Computed values

* amorphous Ga-Zn oxide (Ga:Zn = 1:1), Ga atom (with a share of the trapped electrons; neighbours O at 1.87, 1.88 and 1.98 Å; nearest metal Ga at 2.54 Å; 2.83 Å from the defect) at interstitial H (charge -1; as a hydroxyl; nearest metals Ga at 2.4 Å, Ga at 2.6 Å, Zn at 2.7 Å, Ga at 2.8 Å and Ga at 2.8 Å): HSE06 ΔSCF on r2SCAN geometries (remark: not checked against measurements; a learned potential made the glass; metals trap two of the electrons; without the cell's charged background, about 0.2 eV higher per unit of positive charge) ΔBE(Ga 2p) relative to the Ga mean in the defect-free film -0.61 eV
* amorphous In-Ga-Zn oxide (In:Ga:Zn = 1:1:2), Ga atom (neighbours O at 1.84, 1.85 and 1.88 Å; H at 1.52 Å; nearest metal In at 2.94 Å; 1.52 Å from the defect) at an O vacancy with one H 3.7 Å away (charge -1; as H on metal; the missing O was bonded to 2 Ga and 1 Zn; the metals nearest to the vacant site are Zn at 1.4 Å, In at 1.9 Å, Zn at 2.3 Å, Ga at 3.0 Å and Zn at 3.3 Å): r2SCAN ΔSCF (remark: not checked against measurements; a learned potential made the glass; metals trap two of the electrons, and in HSE06 such forms are almost never as stable as charge +1; without the cell's charged background, about 0.2 eV higher per unit of positive charge) ΔBE(Ga 2p) relative to the Ga mean in the defect-free film 0.11 eV
* amorphous indium gallium zinc oxide with an atomic ratio of In:Ga:Zn = 5:1:6, random atom, non-defective: r2SCAN ΔSCF (remark: not checked against measurements; a learned potential made the glass) Ga 2p core-level shift (CLS) averaged over 14 sites and referenced to the mean Ga binding energy in the defect-free film -0.02 eV, Ga 2p core-level binding energy shift relative to the Ga average in the defect-free film (minimum over 14 sites) -0.35 eV, Ga 2p core-level binding energy shift relative to the Ga average in the defect-free film (maximum over 14 sites) 0.41 eV, 1σ scatter in ΔEB(Ga 2p) over 14 sites 0.20 eV, Ga 2p ⟨ΔEb⟩ over the 9 sites with bonds to 4 O (zero at the mean Ga binding energy of the film without defects) 0.01 eV, Ga 2p ⟨ΔEb⟩ over the 5 sites with bonds to 5 O (zero at the mean Ga binding energy of the film without defects) -0.09 eV
* amorphous Ga-Zn oxide (Ga:Zn = 2:1), Ga atom (neighbours O at 1.86, 1.87 and 1.98 Å; H at 1.54 Å; nearest metal Ga at 2.83 Å; 1.54 Å from the defect) at interstitial H (charge -1; as H on metal; nearest metals Ga at 1.5 Å, Ga at 3.3 Å, Zn at 3.3 Å, Ga at 3.3 Å and Ga at 3.4 Å): r2SCAN ΔSCF (remark: not checked against measurements; a learned potential made the glass; usually not the lowest form at this charge; includes a lasting rearrangement of the glass; without the cell's charged background, about 0.2 eV higher per unit of positive charge) ΔBE(Ga 2p) relative to the Ga mean in the defect-free film -0.01 eV
* amorphous Ga-Zn oxide (Ga:Zn = 5:1), Ga atom (neighbours O at 1.82, 1.84, 1.86 and 1.87 Å; nearest metal Zn at 2.76 Å; 3.96 Å from the defect) at an O vacancy (charge +2; the missing O was bonded to 2 Ga and 1 Zn; nearest metals Zn at 2.2 Å, Ga at 2.4 Å, Ga at 2.9 Å, Zn at 3.3 Å and Ga at 3.3 Å): r2SCAN ΔSCF (remark: not checked against measurements; a learned potential made the glass; includes a lasting rearrangement of the glass; without the cell's charged background, about 0.2 eV higher per unit of positive charge) ΔBE(Ga 2p) relative to the Ga mean in the defect-free film 0.24 eV
* amorphous In-Ga-Zn oxide (In:Ga:Zn = 1:4:1), nearest metal to an H on metal at interstitial H (charge -1): HSE06 ΔSCF on r2SCAN geometries (remark: not checked against measurements; a learned potential made the glass; without the cell's charged background, about 0.2 eV higher per unit of positive charge; some sites include a lasting rearrangement of the glass; most sites probably have a lower form) Ga 2p core-level shift (CLS) averaged over 21 Ga sites and referenced to the mean Ga binding energy in the defect-free film -0.37 eV, ΔEB(Ga 2p) relative to the Ga average in the defect-free film (minimum of 21 Ga sites) -0.93 eV, ΔBE(Ga 2p) relative to the Ga mean in the defect-free film (max of 21 Ga sites) 0.14 eV, chemical shift of the Ga 2p binding energy with respect to its average in the defect-free film, averaged over the 7 Ga atoms bound to 3 O and 1 H -0.27 eV, chemical shift of the Ga 2p binding energy with respect to its average in the defect-free film, averaged over the 10 Ga atoms bound to 4 O and 1 H -0.40 eV, chemical shift of the Ga 2p binding energy with respect to its average in the defect-free film, averaged over the 4 Ga atoms bound to 5 O and 1 H -0.47 eV
* amorphous InGaO_x (In/Ga = 1/5), Ga atom (neighbours O at 1.88, 1.90, 1.94, 1.95 and 1.96 Å; nearest metal Ga at 2.91 Å; 2.62 Å from the defect) at interstitial H (charge +1; as a hydroxyl; nearest metals Ga at 2.3 Å, Ga at 2.5 Å, Ga at 2.6 Å, Ga at 2.7 Å and Ga at 2.9 Å): LAK ΔSCF on r2SCAN geometries (remark: not checked against measurements; a learned potential made the glass; without the cell's charged background, about 0.2 eV higher per unit of positive charge) ΔBE(Ga 2p) relative to the Ga mean in the defect-free film 0.21 eV
* amorphous indium gallium zinc oxide with an atomic ratio of In:Ga:Zn = 1:2:1, Ga atom (neighbours O at 1.93, 1.94, 1.95 and 2.14 Å; H at 1.59 Å; nearest metal Zn at 2.88 Å; 1.59 Å from the defect) at an O vacancy holding one H (charge -1; as H on metal; the missing O was bonded to 1 In, 1 Ga and 1 Zn; nearest metals In at 1.6 Å, Zn at 1.9 Å, Ga at 2.1 Å, Ga at 3.1 Å and Ga at 3.3 Å): r2SCAN ΔSCF (remark: not checked against measurements; a learned potential made the glass; it may ionize in a larger cell; metals trap two of the electrons, and in HSE06 such forms are almost never as stable as charge +1; includes a lasting rearrangement of the glass; without the cell's charged background, about 0.2 eV higher per unit of positive charge) ΔBE(Ga 2p) relative to the Ga mean in the defect-free film 0.05 eV
* amorphous indium gallium zinc oxide with an atomic ratio of In:Ga:Zn = 3:2:1, Ga atom (with a share of the trapped electrons; neighbours O at 1.92, 1.95 and 2.04 Å; nearest metal In at 2.70 Å; 4.02 Å from the defect) at interstitial H (charge -1; as a hydroxyl; nearest metals Ga at 2.3 Å, In at 2.3 Å, In at 2.6 Å, In at 2.9 Å and Ga at 2.9 Å): HSE06 ΔSCF on r2SCAN geometries (remark: not checked against measurements; a learned potential made the glass; it may ionize in a larger cell; metals trap two of the electrons, and in HSE06 such forms are almost never as stable as charge +1; without the cell's charged background, about 0.2 eV higher per unit of positive charge) ΔBE(Ga 2p) relative to the Ga mean in the defect-free film -0.85 eV
* a-SiO₂ on a-InGaZnO₄ (model 2), Ga atom (bonded to 5 O at 1.85 to 2.13 Å; 2.7 Å from the defect's centre; 4.3 Å into the amorphous InGaZnO4 from the interface) at an O vacancy with added F (charge +1; 1.9 Å into the amorphous InGaZnO4 from the interface) in a stack: HSE06 ΔSCF (remark: atoms' shifts narrowly missed their lab check; one small model of the interface) change in the same atom's Ga 2p binding energy on introducing the defect 0.43 eV
* amorphous indium gallium zinc oxide with an atomic ratio of In:Ga:Zn = 10:1:1, Ga atom (with a share of the trapped electrons; neighbours O at 1.85, 1.90 and 1.94 Å; nearest metal Ga at 2.67 Å; 1.68 Å from the defect) at an O vacancy (charge 0; the missing O was bonded to 2 Ga and 1 Zn; nearest metals Ga at 1.5 Å, Ga at 1.7 Å, Zn at 2.1 Å, Ga at 3.2 Å and In at 3.5 Å): HSE06 ΔSCF on r2SCAN geometries (remark: not checked against measurements; a learned potential made the glass; it may ionize in a larger cell) ΔBE(Ga 2p) relative to the Ga mean in the defect-free film -0.81 eV
* α-gallium nitride, beryllium–vacancy defect pair (Be_Ga–V_N), charge +2, atom: Ga with 3 N at 1.86 to 1.87 Å, 2.3 Å from the defect: PBEsol ΔSCF on r2SCAN geometries (remark: such values missed their lab check, which had only other elements) EB(Ga 2p) − EB(Ga 2p, perfect crystal) 1.57 eV
* wurtzite aluminum nitride, gallium–vacancy defect pair (Ga_Al–V_N), charge +3, atom: Ga with 3 N at 1.86 to 1.87 Å, part of the defect: r2SCAN ΔSCF (remark: such values missed their lab check, which had only other elements) Ga 2p binding energy minus that of gallium substituting for aluminum in charge state 0 2.30 eV, initial-state component of the Ga 2p XPS chemical shift, referenced to gallium substituting for aluminum in the 0 charge state 2.39 eV, final-state component of the Ga 2p CLS (vs. Ga_Al with q = 0) -0.09 eV
* amorphous GaZnO_x (Ga/Zn = 1/5), Ga atom (neighbours O at 1.82, 1.87 and 1.89 Å; H at 1.61 Å; nearest metal Ga at 2.75 Å; 1.61 Å from the defect) at an O vacancy holding one H (charge +1; as H on metal; the missing O was bonded to 1 Ga and 3 Zn; nearest metals Ga at 1.8 Å, Zn at 2.1 Å, Zn at 2.6 Å, Zn at 2.8 Å and Ga at 3.2 Å): r2SCAN ΔSCF (remark: not checked against measurements; a learned potential made the glass; without the cell's charged background, about 0.2 eV higher per unit of positive charge) ΔBE(Ga 2p) relative to the Ga mean in the defect-free film 0.68 eV
* amorphous InGaZnO₄ generated with a cooling rate of 270 K/ps, metal with a share of the trapped electrons at an O vacancy holding one H (charge -1; with two electrons trapped on metals): r2SCAN ΔSCF (remark: not checked against measurements; a learned potential made the glass; without the cell's charged background, about 0.2 eV higher per unit of positive charge; most sites may ionize in a larger cell; some sites include a lasting rearrangement of the glass; most sites are probably less stable than at charge +1) Ga 2p core-level shift (CLS) averaged over 7 Ga sites and referenced to the mean Ga binding energy in the defect-free film -0.74 eV, ΔEB(Ga 2p) relative to the Ga average in the defect-free film (minimum of 7 Ga sites) -1.40 eV, ΔBE(Ga 2p) relative to the Ga mean in the defect-free film (max of 7 Ga sites) -0.25 eV
* amorphous indium gallium zinc oxide with an atomic ratio of In:Ga:Zn = 2:3:1, Ga atom (neighbours O at 1.84, 1.85 and 1.85 Å; H at 1.61 Å; nearest metal Ga at 3.08 Å; 1.61 Å from the defect) at an O vacancy holding two H (charge 0; as two H on metals; the missing O was bonded to 1 In and 2 Ga; nearest metals Ga at 1.8 Å, In at 2.2 Å, Ga at 2.4 Å, Ga at 3.4 Å and Ga at 3.8 Å): HSE06 ΔSCF on r2SCAN geometries (remark: not checked against measurements; a learned potential made the glass) ΔBE(Ga 2p) relative to the Ga mean in the defect-free film -0.22 eV
* amorphous InGaO_x (In/Ga = 1/1), Ga atom (neighbours O at 1.83, 1.85 and 1.89 Å; H at 1.65 Å; nearest metal Ga at 3.19 Å; 1.64 Å from the defect) at an O vacancy holding one H (charge +1; as H on metal; the missing O was bonded to 1 In and 2 Ga; nearest metals Ga at 1.6 Å, In at 2.2 Å, Ga at 2.8 Å, In at 3.4 Å and Ga at 3.6 Å): r2SCAN ΔSCF (remark: not checked against measurements; a learned potential made the glass; includes a lasting rearrangement of the glass; without the cell's charged background, about 0.2 eV higher per unit of positive charge) ΔBE(Ga 2p) relative to the Ga mean in the defect-free film 0.54 eV
* amorphous InGaO_x (In/Ga = 2/1), Ga atom (neighbours O at 1.83, 1.88, 1.89 and 1.89 Å; nearest metal Ga at 3.10 Å; 1.94 Å from the defect) at an O vacancy (charge +2; the missing O was bonded to 2 In and 1 Ga; nearest metals Ga at 1.9 Å, In at 2.5 Å, In at 2.8 Å, In at 3.2 Å and In at 3.6 Å): HSE06 ΔSCF on r2SCAN geometries (remark: not checked against measurements; a learned potential made the glass; includes a lasting rearrangement of the glass; without the cell's charged background, about 0.2 eV higher per unit of positive charge) ΔBE(Ga 2p) relative to the Ga mean in the defect-free film 0.17 eV
* zinc-blende GaAs (F-43m), Ga on As's site next to a vacancy of As, charge +1, atom: Ga with 3 Ga at 2.42 to 2.48 Å, part of the defect: HSE06 ΔSCF on r2SCAN geometries (remark: such values missed their lab check, which had only other elements; one k-point can split like atoms by about 0.3 eV) EB(Ga 2p) − EB(Ga 2p, perfect crystal) -0.34 eV
* am-Ga₂O₃, Ga atom (neighbours O at 1.86, 1.89, 1.93, 2.00 and 2.01 Å; nearest metal Ga at 2.76 Å; 3.6 Å from the defect) at an O vacancy (charge +2; the missing O was bonded to 3 Ga; nearest metals Ga at 1.6 Å, Ga at 2.0 Å, Ga at 2.1 Å, Ga at 3.6 Å and Ga at 3.6 Å): HSE06 ΔSCF on r2SCAN geometries (remark: not checked against measurements; a learned potential made the glass; includes a lasting rearrangement of the glass; without the cell's charged background, about 0.2 eV higher per unit of positive charge) ΔBE(Ga 2p) relative to the Ga mean in the defect-free film 0.17 eV
* SiO₂-on-GaN heterostructure with (11̄00) substrate orientation, Ga atom (bonded to 1 O at 1.84 Å, 2 N at 2.00 to 2.03 Å and 1 Ga at 2.61 Å; 1.8 Å from the defect's centre; 0.8 Å into the GaN from the interface) at an N vacancy (charge -1; 0.6 Å into the GaN from the interface) in a stack: PBEsol ΔSCF on HSE06 geometries (remark: atoms' shifts narrowly missed their lab check; one small model of the interface) Ga 2p core-level shift (CLS) from the mean binding energy inside the GaN in the absence of the defect -0.89 eV, initial-state term of the Ga 2p XPS chemical shift, measured from the mean peak position within the GaN layer of the defect-free model -0.75 eV, screening contribution to the Ga 2p core-level shift, referenced to the average inside the GaN without the defect -0.14 eV
* Al2O3 on GaN(0001), Ga atom (bonded to 2 N at 1.92 to 1.95 Å and 2 O at 1.93 to 1.97 Å; 1.8 Å from the defect's centre; 0.9 Å into the GaN from the interface at the Ga face (0001) of GaN) at an N vacancy (charge +3; 1.5 Å into the GaN from the interface at the Ga face (0001) of GaN) in a stack: r2SCAN ΔSCF on HSE06 geometries (remark: atoms' shifts narrowly missed their lab check; one small model of the interface; the glass has partly ordered; includes a wider rearrangement of the stack; atoms move off their sites) Ga 2p core-level shift (CLS) from the mean binding energy inside the GaN in the absence of the defect 1.86 eV
* alpha-alumina (#167), gallium–zirconium defect pair (Ga_Al–Zr_Al), charge -1, atom: Ga with 3 O at 1.92 Å, part of the defect: HSE06 ΔSCF on r2SCAN geometries (remark: such values missed their lab check, which had only other elements) Ga 2p binding energy minus that of gallium substituting for aluminum in charge state 0 -2.16 eV
* coherently strained Al₀.₂₅Ga₀.₇₅N on GaN(0001), Ga atom (bonded to 4 N at 1.91 to 1.96 Å; 3.7 Å from the defect's centre; 3.6 Å into the Al0.25Ga0.75N from the interface at the N face (000-1) of GaN) at interstitial H (charge -1; 0.3 Å into the Al0.25Ga0.75N from the interface at the N face (000-1) of GaN) in a stack: HSE06 ΔSCF (remark: atoms' shifts narrowly missed their lab check; one small model of the interface; the alloy is an ordered stand-in; includes this model's interface dipole) Ga 2p core-level shift (CLS) from the mean binding energy inside the GaN in the absence of the defect -0.40 eV
* zinc-blende SiGe (F-43m), Ga on Si's site next to interstitial O, an ordered alloy, charge -1, atom: Ga with 4 Ge at 2.39 to 2.42 Å, part of the defect: HSE06 ΔSCF on r2SCAN geometries (remark: such values missed their lab check, which had only other elements; one k-point can split like atoms by about 0.3 eV) Ga 2p binding energy minus that of gallium substituting for silicon in charge state -1 0.03 eV
* monoclinic zirconia (#14), gallium–gallium defect pair (Ga_Zr–Ga_Zr), charge -2, atom: Ga with 5 O at 1.92 to 2.06 Å, part of the defect: r2SCAN ΔSCF (remark: such values missed their lab check, which had only other elements) Ga 2p binding energy minus that of gallium substituting for zirconium in charge state -1 -0.11 eV, initial-state component of the Ga 2p XPS chemical shift, referenced to gallium substituting for zirconium in the -1 charge state -0.11 eV, final-state component of the Ga 2p CLS (vs. Ga_Zr with q = -1) 0.00 eV
* a-Al₂O₃ on a-InGa₃Zn₂O₈, Ga atom (bonded to 4 O at 1.81 to 1.89 Å; 2.4 Å from the defect's centre; 0.4 Å into the amorphous InGa3Zn2O8 from the interface) at an O vacancy (charge +2; 0.2 Å into the amorphous InGa3Zn2O8 from the interface) in a stack: r2SCAN ΔSCF on HSE06 geometries (remark: atoms' shifts narrowly missed their lab check; one small model of the interface; includes a wider rearrangement of the stack) gallium 2p binding energy minus its average over the interior of the amorphous InGa₃Zn₂O₈ lacking the defect 0.58 eV
* amorphous HfO2 on amorphous InGaZnO4, Ga atom (bonded to 4 O at 1.79 to 1.92 Å; 2.7 Å from the defect's centre; 6.8 Å into the amorphous InGaZnO4 from the interface) at an O vacancy (charge +2; 6.3 Å into the amorphous InGaZnO4 from the interface) in a stack: HSE06 ΔSCF (remark: atoms' shifts narrowly missed their lab check; one small model of the interface; includes a wider rearrangement of the stack; atoms move off their sites) gallium 2p binding energy minus its average over the interior of the amorphous InGaZnO₄ lacking the defect 0.25 eV
* zinc-blende gallium phosphide, tellurium replacing phosphorus (Te_P), charge +1, atom: Ga with 3 P at 2.33 Å and 1 Te at 2.64 Å, 2.6 Å from the defect: PBEsol ΔSCF on r2SCAN geometries (remark: such values missed their lab check, which had only other elements; one k-point can split like atoms by about 0.3 eV) EB(Ga 2p) − EB(Ga 2p, perfect crystal) 0.49 eV
* amorphous GaZnO_x (Ga/Zn = 1/2), Ga atom (neighbours O at 1.81, 1.89 and 1.90 Å; H at 1.62 Å; nearest metal Ga at 2.98 Å; 1.62 Å from the defect) at an O vacancy holding one H (charge +1; as H on metal; the missing O was bonded to 1 Ga and 3 Zn; nearest metals Ga at 1.8 Å, Zn at 2.3 Å, Zn at 2.4 Å, Zn at 2.5 Å and Zn at 3.6 Å): LAK ΔSCF on r2SCAN geometries (remark: not checked against measurements; a learned potential made the glass; without the cell's charged background, about 0.2 eV higher per unit of positive charge) ΔBE(Ga 2p) relative to the Ga mean in the defect-free film 0.37 eV
* amorphous InGaO_x (In/Ga = 3/1), Ga atom (neighbours O at 1.83, 1.87 and 1.96 Å; H at 1.53 Å; nearest metal In at 3.04 Å; 1.53 Å from the defect) at an O vacancy holding two H (charge 0; as two H on metals; the missing O was bonded to 2 In and 2 Ga; nearest metals Ga at 1.8 Å, In at 2.3 Å, Ga at 2.5 Å, In at 2.6 Å and Ga at 3.5 Å): HSE06 ΔSCF on r2SCAN geometries (remark: not checked against measurements; a learned potential made the glass) ΔBE(Ga 2p) relative to the Ga mean in the defect-free film -0.37 eV